First-principles data

AgNbO3 (Pm-3m) by HSE06 => formation energy per atom -1.92 eV per atom